Calculated properties

[r2SCAN+rVV10] PdP2S4 in P21/c, no spin: formation energy = -0.2 eV per atom